DFT results

Compound	Space group	Functional	Result
SnSi5	I-4m2, No. 119	DFT (PBEsol)	volume per atom 22.2 Å³ per atom
Sr3CaZn2N4	Amm2, No. 38	DFT (PBEsol)	average electron effective mass 0.34 m0